Calculated properties

crystal; space group; system; theory; work function [eV]; experiment
cubic SrAu; Pm-3m, #221; (110) face; DFT-PBE; 2.66; -
tetragonal Pd6P; P4/mmm, #123; (111) face; DFT (r2SCAN); 5.00; -
BaNiGe; Pnma; (001) surface, no spin; DFT (r2SCAN); 2.20; -
trigonal Zr2Tl2N; P-3m1, #164; (0001) face; r²SCAN+rVV10; 4.42; -
Ba2Pd2Sn; C2/c; (110) surface; DFT (r2SCAN); 1.82; -
tetragonal AcPd2Si2; I4/mmm, #139; (112) face; DFT (r2SCAN); 3.63; -
tetragonal CsNi2S2; I4/mmm, #139; (001) face; DFT-PBE; 1.16; -
rhombohedral Ca2Ir3Si; R-3m, #166; (0001) face; DFT (r2SCAN); 2.54; -
hexagonal close-packed Y; -; (0001) face; DFT-PBE; 3.28; Y (hcp, P63/mmc): work function = 3.1 eV (polycrystal)
CaNi2Si2; I4/mmm; (103) surface, no spin; DFT (r2SCAN); 3.84; -
tetragonal Pt2Si; I4/mmm, #139; (112) face; DFT (r2SCAN); 5.25; Pt2Si (I4/mmm): work function = 5.6 eV (approximate mid-value of reported values)
tetragonal LaRhAs; P4/nmm, #129; (001) face; r²SCAN+rVV10; 2.33; -